r2SCAN molecular dynamics run on bare MgO(100), one impact of a neutral 25 eV Ar atom, incident along the normal, on a line that passes 1.09 Å from O at the top and 1.11 Å from Mg at the top, slab at 0 K (remark: one trajectory, not a mean) finished: max. Ar depth relative to the highest host atom (positive below, negative above) = -0.25 Å, projectile–Mg distance of closest approach = 1.67 Å, projectile–O distance of closest approach = 1.79 Å
r2SCAN molecular dynamics run on Cl-terminated Si(111) (one Cl per surface Si atom), one impact of a neutral 25 eV Ar atom, perpendicular incidence, target point 0.1 Å from the highest Si, line 0.10 Å from Cl lying 2.1 Å above the top and 0.10 Å from Si lying at the top, substrate at 0 K (remark: one trajectory, not a mean) finished: max. Ar depth relative to the highest host atom (positive below, negative above) = -3.23 Å, projectile–Cl distance of closest approach = 1.58 Å, maximum recoil energy Er,max of Si slab atoms = 16.85 eV, maximum recoil energy Er,max of Cl slab atoms = 10.64 eV
r2SCAN molecular dynamics run on reconstructed F-terminated amorphous Al2O3, one impact of a neutral 35 eV Ar atom, incident along the normal, aimed at a point 0.1 Å from the middle of the widest gap between the top atoms, trajectory axis 0.39 Å from Al sitting 1.4 Å below the top and 1.55 Å from O sitting 0.9 Å below the top, slab temperature 0 K (remark: one trajectory, not a mean; a learned potential made the glass) finished: max. Ar depth relative to the highest host atom (positive below, negative above) = 0.34 Å, projectile–Al distance of closest approach = 1.44 Å, projectile–F distance of closest approach = 2.29 Å, projectile–O distance of closest approach = 1.91 Å, maximum recoil energy Er,max of Al slab atoms = 13.02 eV, maximum recoil energy Er,max of O slab atoms = 12.37 eV
r2SCAN molecular dynamics run on hydroxylated monoclinic HfO2(001), with 7.6 bridging OH per nm², after adding 7.6 HF per nm², one impact of a neutral 25 eV Ar atom, normal incidence, impact parameter 1.80 Å to H (0.1 Å above the top) and 0.96 Å to F (0.9 Å below the top), slab at 0 K (remark: one trajectory, not a mean) finished: max. Ar depth relative to the highest host atom (positive below, negative above) = 1.19 Å, projectile–F distance of closest approach = 1.68 Å, projectile–H distance of closest approach = 1.97 Å, projectile–Hf distance of closest approach = 2.21 Å, projectile–O distance of closest approach = 2.01 Å